DFT results

compound; system; method; remark; surface excess energy per unit area relative to the parent crystal and gaseous H2O at 0 K, averaged over both sides [J/m2]; E_rel w.r.t. monoclinic P21/c bulk and H2O(g) at 0 K [meV per cation]
self-supporting (101)-cut sheet of orthorhombic HfO2 (polar space group Pmn2_1, No. 31) made up of 6 layers of cations; indexed on a 3.4 × 5.1 × 3.8 Å cell, with 1 H2O taken up on each face per 26 Å² cell, faces named by its polarization as cut; HSE06 on r2SCAN+rVV10 geometries; "not checked against measurements; the film left that phase as it relaxed, and what it became depends on the search"; 0.265; 207.7